Compound, Case, Theory, Remark, Result
CuCl(110), "ligand transfer Cl* + Sn(acac)2 → acac* + SnCl(acac), which hands acac to a top Cu atom (originally bonded to 3 Cl), 1.60 nm² cell", r²SCAN+rVV10, "not checked against measurements; the product has a lower form; the whole slab distorted, so it may not be the real surface", energy of the separated products relative to the separated reactants 0.84 eV; reaction energy of the product desorption step 1.44 eV
bond scission of adsorbed PtF4 that gives PtF3* and F* on platinum (111), -, rev-vdW-DF2, this method puts whole depositions too far uphill, "surface reaction energy ΔE, each adsorbate in its own cell -0.02 eV"
the reaction O2* → 2 O* on Rh(111) precovered with 3.0 PF3 per nm², 1.01 nm² cell, r²SCAN+rVV10//rev-vdW-DF2, not checked against measurements; the slab's lower magnetic state isn't used, "surface reaction energy ΔE, each adsorbate in its own cell -2.79 eV"
decomposition of adsorbed Ti(N(CH3)2)Cl2 to adsorbed TiCl2 and N(CH3)2 species on the Si/Ti-terminated (0001) surface of Ti5Si3, -, r²SCAN+rVV10//rev-vdW-DF2, "this method puts whole depositions too far uphill; run without spin, with rev-vdW-DF2's change with spin added; the program warned about an electronic state", "surface reaction energy ΔE, each adsorbate in its own cell -0.03 eV"
splitting of CH2CH* into co-products CH2* and CH* on the (100) face of iridium, -, optB88-vdW//rev-vdW-DF2, not checked against measurements, "surface reaction energy ΔE, each adsorbate in its own cell -0.43 eV"
"a-SiO2 surface, OH coverage 4.1 nm⁻²", "etch step (*O)2Si(OH)2 + HF(g) + NH3(g) → (*O)2SiF(OH) + H2O(g) + NH3(g) (HF replacing OH, with NH3 as the proton's relay), Si site, starting Si-O bonds (Å): 1.60, 1.63, 1.64, 1.64, cell 1.45 nm²", r²SCAN+rVV10, "not checked against measurements; one patch of a glass that a learned potential made; one site of one small amorphous model; the surface is metastable, as it has a lower form", "energy of the separated products relative to the separated reactants -0.26 eV; reaction energy from the separated reactants to the separated products, at the best site found -0.31 eV; reaction energy from the separated reactants to the adsorbed products, before desorption -1.25 eV; co-desorption energy of the two gaseous products 0.99 eV"
"amorphous SiOC (9 at.% C, no H, modeled as Si42C10O64)", "reaction Si-O + HBr → Si-Br + H-O of one molecule with one Si-O bond, a single typical 1.66 Å bond between the attacked Si (bound to 3 O, 1 C) and the leaving O (bound to 2 Si, bond angle 129°)", r²SCAN on r²SCAN+rVV10 geometries, the same calculation in r2SCAN+rVV10 missed its lab check on reaction energies; the glass is a bond-switching model; the attacked bond doesn't fully break, "energy of reaction from the separated gas molecule and glass, negative when energetically favored 1.95 eV"
CCHCHC* → 2 CHC* on Al/Ru-terminated RuAl(110), -, RPBE//rev-vdW-DF2, not checked against measurements, "surface reaction energy ΔE, each adsorbate in its own cell 0.55 eV"